Calculated properties

formula, space group, system, functional, remark, result
clean Ru(0001) surface, -, "bis(ethylcyclopentadienyl)ruthenium adsorbed on a full inhibitor layer of N,N-dimethylaniline (bound by PhNMe2 → C8H10N* + ½ H2; 1.9 per nm²), less one molecule per cell,, 1.57 nm² supercell", optB88-vdW//r2SCAN+rVV10, not checked against measurements, "adsorption energy for molecular (undissociated) adsorption, negative if favorable -1.12 eV"
SiCl4 adsorbed at the bare (110) facet of IrO2, -, "molecular adsorbate, areal density 0.83 nm⁻²", r2SCAN+rVV10, "the thin slab distorts; at best metastable, as a reacted form is lower in r2SCAN+rVV10", "adsorbate charge state from Bader charge analysis (net charge, electron gain negative) 0.26 e; adsorbate-induced work function change -1.10 eV"
solid Ru(C5F5)(C5H5) (C5F5 has SMILES Fc1c(F)c(F)[c-](F)c1F), -, "hypothetical molecular crystal, P21/m, primitive cell containing 2 f.u., structure prototype: the Fe analog", r2SCAN+rVV10//rev-vdW-DF2, the same calculation in rev-vdW-DF2 missed its lab check on differences between like compounds; melting and decomposition are ignored, base-10 logarithm of the vapor pressure in Pa at 0 °C -2.6; base-10 logarithm of the vapor pressure in Pa at 25 °C -1.2; base-10 logarithm of the vapor pressure in Pa at 50 °C 0.1; base-10 logarithm of the vapor pressure in Pa at 100 °C 2.0; sublimation temperature at 1 Torr vapor pressure 377 K
SrNi2P2, #139, cell and coordinates from the r²SCAN meta-GGA, r2SCAN + SOC + Boltzmann transport with a constant relaxation time, the same calculation in r2SCAN missed its lab check on Hall coefficients for a constant mean free path; a component's sign depends on the scattering that is assumed; so anisotropic that a polycrystal's value can lie far from the mean, "ordinary Hall coefficient for B ∥ a and ω_cτ ≪ 1 at 295 K (R_H < 0 for electrons) 0.644 ×10⁻¹⁰ m³/C; ordinary Hall coefficient R_0 in the low-field limit (T = 295 K, H ∥ c, negative for electrons) -0.465 ×10⁻¹⁰ m³/C; direction-averaged ordinary low-field Hall coefficient R_H at 295 K (negative for electrons) 0.274 ×10⁻¹⁰ m³/C"
GaAs (gallium arsenide), -, "Na replacing Ga (Na_Ga), -2 charge state, 1 × 10²⁰ defects per cm³, excluding phonon scattering by free carriers", PBEsol (partly with r2SCAN force constants) + T-matrix and Boltzmann transport, "the same calculation in r2SCAN missed its lab check on dopants that give free carriers; the defect's scattering is probably a little low; rough, as an atom is too loosely held to be harmonic", κ_L reduction at room temperature 56 %; 300 K thermal resistivity rise due to defects 36 m K/kW
an isolated pair of neutral K and Zr atoms, -, "lowest electronic state found, spin-unrestricted", scalar-relativistic r2SCAN, -, twice the total spin projection (2S_z) at 2.2 Å 3; twice the total spin projection (2S_z) at 2.4 Å 3; twice the total spin projection (2S_z) at 2.6 Å 3; twice the total spin projection (2S_z) at 2.8 Å 3
gaseous Nb(NtBu)H⁺, -, "doublet, cation of: (tert-butylimido)hydridoniobium", ωB97X-D3(BJ), -, net Hirshfeld charge on the Nb atom 1.09 e; Hirshfeld (stockholder) charge of the t-BuN moiety 0.04 e; partial charge (Hirshfeld) of the lone H on central Nb -0.13 e; integrated spin density on the Nb atom (Hirshfeld partitioning) 1.06; tert-butylimido Hirshfeld spin population -0.08; Hirshfeld spin population on the terminal H atom bonded to the central Nb 0.02
V_O containing one H in amorphous In_4Ga_2Zn_3O_x, -, site-averaged value, HISS, a learned potential made the glass; not checked against measurements; in r2SCAN it would probably ionise first at some sites, "lowest single-hop barrier from metal-bound H to hydroxyl, charge state +1 1.47 eV; lowest barrier for a single H hop between metal atoms, charge state +1 1.88 eV"
"OH- and NH-terminated β-Si3N4(0001) (6.0 OH/nm², 6.0 NH/nm²)", -, "(1-ethyl-1,4-cyclohexadiene)(ethylbenzene)ruthenium adsorbed, 1.50 nm² supercell", ωB97M-V//r2SCAN+rVV10, not checked against measurements; the slab has a lower form, "adsorption energy for molecular (undissociated) adsorption, negative if favorable -1.02 eV"
densified non-crystalline SiO2, -, "reaction Si-O + HF → Si-F + H-O of one molecule with one Si-O bond, breaking one 1.65 Å bond, chosen for its low saddle-point energy, between an attacked Si with 4 O ligands and a leaving O linking 2 Si at an angle of 124°", rev-vdW-DF2 on r2SCAN+rVV10 geometries, the same calculation in r2SCAN+rVV10 missed its lab check on reaction energies; the glass is a bond-switching model, "net reaction energy E_rxn (reference: molecule in vacuum and empty glass matrix, negative values favorable) -0.89 eV"
C2H4 on the mixed aluminum/scandium-terminated Al3Sc (111) surface, -, -, detailed balance with unit sticking on r2SCAN+rVV10//rev-vdW-DF2, the same calculation in rev-vdW-DF2 missed its lab check on binding energies, log10 k_des(200 °C) in s⁻¹ 4.9; log10 k_des(300 °C) in s⁻¹ 6.9; log10 k_des(400 °C) in s⁻¹ 8.3
the reaction MoCl5* → MoCl4* + Cl* on Mo(110) precovered with 3.6 CH3 per nm², -, 1.12 nm² cell, harmonic transition-state theory on RPBE//rev-vdW-DF2, "a bond is so stretched that an adsorbate may be little more than its pieces; an adsorbed state may be short-lived; it may split as it lands; the saddle has no imaginary mode on a rigid slab; the layer rearranges into a higher form than its reference, and a lower one may exist; may be too fast, as any rise to the separated fragments isn't counted", "200 °C forward rate constant, log10(k/s⁻¹) 9.1; 300 °C forward rate constant, log10(k/s⁻¹) 9.7; 400 °C forward rate constant, log10(k/s⁻¹) 10.1"
interstitial H2 in a-InGaZnO with In:Ga:Zn = 1:3:6, -, "averaged over sites bordering voids, Fermi level at the bottom of the conduction band, H2 gas as reference", DD-PBE0, a learned potential made the glass; not checked against measurements, energy of formation at charge 0 with H2 remaining intact 0.13 eV
amorphous InGaZnO4, -, "O atom (bonded to 2 In and 1 Ga; 3.65 Å from the defect) at interstitial H (charge +1; as a hydroxyl; nearest metals Zn at 2.2 Å, Ga at 2.3 Å, In at 2.4 Å, In at 2.6 Å and Zn at 2.7 Å)", r2SCAN meta-GGA, "such values missed their lab check; a learned potential made the glass; the sign means little, as η is near 1", oxygen-17 quadrupolar coupling C_Q 4.47 MHz; electric-field-gradient (EFG) asymmetry η 0.98
gaseous TeI4, -, name: tellurium tetraiodide, binary-encounter-Bethe (BEB) theory on Hartree-Fock orbitals with an ωB97M-V threshold, not checked against measurements, total electron-impact ionization cross section at 10 eV 0.709 Å²; total electron-impact ionization cross section at 12 eV 3.36 Å²; total electron-impact ionization cross section at 15 eV 8.25 Å²; total electron-impact ionization cross section at 20 eV 14.9 Å²; total electron-impact ionization cross section at 30 eV 21.8 Å²; total electron-impact ionization cross section at 50 eV 25.5 Å²
gas-phase dissociative ionization e⁻ + Ru(Me-amd) → Ru + Me-amd⁺ (rearranged) + 2 e⁻, -, "Me-amd: N,N'-dimethylacetamidinato", ωB97M-V//ωB97X-D3(BJ), not checked against measurements; a ground state's spin is unsure; an atom's spin-orbit lowering may be too small, thermodynamic threshold (T = 0 K) 11.15 eV
"Si nitride Si-N bond cleavage by OH⁻ (Si(OH)3-NH2 cluster, aqueous phase)", -, "1 further explicit water, etchant at 1 mol/L, associative path", DLPNO-CCSD(T)/CBS//B3LYP-D4 plus ωB97M-V/SMD solvation, "this method missed its lab check; with so few waters the separated reactants lie too high, so the etchant seems too reactive; ωB97M-V's Si-N barriers are far below those from measured etch rates", "ΔG‡(25 °C, largest rise from reactants or any earlier minimum) 50.6 kJ/mol; log10(k_Eyring/s⁻¹) per bond at 25 °C with 1 mol/L etchant 3.9"
formation of [Ga(CHO2)(H2O)5]²⁺ from [Ga(H2O)6]³⁺ and CHO2⁻ in aqueous solution with release of H2O, -, "ligand, in any protonation state: formate", ωB97M-V/C-PCM//B3LYP-D4 with no outer waters, the same calculation in ωB97M-V/SMD missed its lab check, log₁₀ K_bind (25 °C) 20.6
the aqueous cleavage of the Ge-O bond of Ge(OH)3-OH by HF, -, "3 further explicit waters, etchant at 1 mol/L, associative path", PBE0-D3(BJ)/SMD//B3LYP-D4, this method missed its lab check, "Gibbs free energy of the reactant complex relative to the separated reactants at 25 °C 16.6 kJ/mol; free energy of TS1 with respect to the isolated reactants at 25 °C (Ge–F formation with 2 H transfers) 39.1 kJ/mol; relative free energy ΔG of the adduct IM1 at 25 °C (separated reactants taken as zero) 18.5 kJ/mol; relative free energy at 25 °C of the adduct formed as the second intermediate, with the sum of the isolated reactants set to zero 10.7 kJ/mol; Gibbs free energy change for forming the third intermediate (adduct) from the isolated reactants at 25 °C 6.0 kJ/mol; Gibbs free energy of TS3 (Ge-O bond cleavage) relative to the separated reactants at 25 °C 22.4 kJ/mol"
amorphous In-Ga-Zn-O (In:Ga:Zn = 3:2:1), -, "In atom (neighbours O at 2.01, 2.05, 2.10, 2.15, 2.40 and 2.63 Å; nearest metal Ga at 2.94 Å; 3.39 Å from the defect) at interstitial H (charge +1; as a hydroxyl; nearest metals Zn at 2.4 Å, Ga at 2.5 Å, In at 2.6 Å, In at 2.9 Å and Ga at 3.0 Å)", HSE06 on r2SCAN geometries, "such values missed their lab check, which had only other elements; a learned potential made the glass", ¹¹⁵In C_Q -311 MHz; electric-field-gradient (EFG) asymmetry η 0.34
amorphous indium-gallium oxide (1:1 In:Ga), -, "O atom (bonded to 1 In and 2 Ga at 1.81 to 2.16 Å) (the lower in coupling of 2 such), quenched structure 4, no defects", r2SCAN with semicore states, such values missed their lab check; a learned potential made the glass, oxygen-17 quadrupolar coupling C_Q 3.97 MHz
gaseous ZnEt(NEt2), -, name: (diethylamido)(ethyl)zinc, ωB97M-V//ωB97X-D3(BJ), not checked against measurements; the ion is at best metastable, AEA -0.41 eV; vertical detachment energy (VDE) of the anion 0.63 eV
O-vacancy defect near the interface of an amorphous HfO2 film on amorphous In3GaZn2O8, -, "layer: amorphous In3GaZn2O8, distance from interface 2: 6.6 Å, bonded atoms: 1 Ga + 1 In + 1 Zn, Fermi level: VBM of a-In3GaZn2O8, reference: O2 molecules", r2SCAN meta-GGA, one site in one model; the defect moves or rebonds away from this site; a nearby site is lower; a lower state of another sort isn't counted; not checked against measurements, formation energy (q = +1) 3.19 eV
wurtzite-structure Zn0.67Mg0.33O with 4.17% cation-site occupancy by cerium and 4.17% charge-compensating metal-site vacancies, -, "no applied stress, one SQS realization with cell contents Zn28Mg16Ce2O48", DFT-LDA, not checked against measurements, c-axis longitudinal acoustic velocity with piezoelectric stiffening 5.45 km s⁻¹